First-principles data

r2SCAN+rVV10 run on S at the coincidence interface of Ru(0001) with two sheets of graphene, substituting for Ru 1.2 Å from the interface plane, one solute atom per 0.82 nm², matched at 13:16 surface cells, rotated by 13.9°, graphene strained by -1% and -1% (remark: not checked against measurements; an idealized interface, with no sites tried inside the graphene) finished: impurity segregation energy with respect to the substitutional position in bulk Ru (negative = attractive) = -2.50 eV
r²SCAN run on Ag impurity at the hcp-Ru Σ13(31-40)[0001] STGB, segregation site: most open Ru, boundary area per solute atom = 0.83 nm² (remark: this method missed its lab check) finished: impurity segregation energy with respect to the substitutional position in bulk Ru (negative = attractive) = -1.22 eV
r²SCAN run on Mn at the coincidence interface of Ru(0001) with TiN(001), substituting for Ru 1.3 Å from the interface plane, one solute atom per 1.01 nm², matched at 16:11 surface cells, rotated by 4.3°, TiN strained by 3.1% and -0.2% (remark: not checked against measurements; an idealized interface, with no sites tried inside the TiN) finished: impurity segregation energy with respect to the substitutional position in bulk Ru (negative = attractive) = -0.38 eV
r²SCAN run on interfacial Ge in the Ru(0001)/β-Si3N4(0001) coincidence-lattice supercell, most open Ru site, solute density 1/1.58 nm⁻², coincidence cell 25:3, twist 30°, ε(Si3N4) = 2.6%, 2.6% (remark: not checked against measurements; an idealized interface, with no sites tried inside the Si3N4) finished: impurity segregation energy with respect to the substitutional position in bulk Ru (negative = attractive) = -0.95 eV
r²SCAN run on Ru(0001)/Ti(0001) coincidence interface with a solute S atom, most open Ru site substituted, 1 solute/1.01 nm², supercell of 16:13 surface cells, relative rotation 13.9°, strain in Ti 2.2% and 2.2% (remark: not checked against measurements; an idealized interface, with no sites tried inside the Ti) finished: impurity segregation energy with respect to the substitutional position in bulk Ru (negative = attractive) = -2.29 eV
r²SCAN run on S at the coincidence interface of Ru(0001) with N-terminated WC-type TaN(0001), substituting on the most compressed Ru site, one solute atom per 1.01 nm², matched at 16:13 surface cells, rotated by 13.9°, TaN strained by 2.2% and 2.2% (remark: not checked against measurements; an idealized interface, with no sites tried inside the TaN) finished: impurity segregation energy with respect to the substitutional position in bulk Ru (negative = attractive) = -1.64 eV
r²SCAN run on Cr segregated to the coincidence interface between Ru(0001) and Si-terminated 3C-SiC(111), one solute atom per 0.76 nm², with SiC strained 1.4% and 1.4% to fit a 4:3 surface-cell match at 30° rotation (remark: not checked against measurements; an idealized interface, with no sites tried inside the SiC) finished: E_seg,min (from a bulk Ru substitutional site, negative if bound) = -0.38 eV
r²SCAN run on Pt at the coincidence interface of Ru(0001) with bcc Ta(110), substituting on the most compressed Ru site, one solute atom per 0.76 nm², matched at 6:5 surface cells, rotated by 19.5°, Ta strained by 0.2% and -1.8% (remark: not checked against measurements; an idealized interface, with no sites tried inside the Ta) finished: impurity segregation energy with respect to the substitutional position in bulk Ru (negative = attractive) = -0.02 eV
r²SCAN run on F segregated to the coincidence interface between Ru(0001) and O-terminated alpha-quartz SiO2(0001), most stable interstitial site, one solute atom per 0.82 nm², matched at 13:4 surface cells, rotated by 13.9°, SiO2 strained by -0.9% and -0.9% (remark: not checked against measurements; an idealized interface, with no sites tried inside the SiO2; may depend strongly on the coverage; an atom of the other material was displaced) finished: impurity segregation energy with respect to the substitutional position in bulk Ru (negative = attractive) = -4.88 eV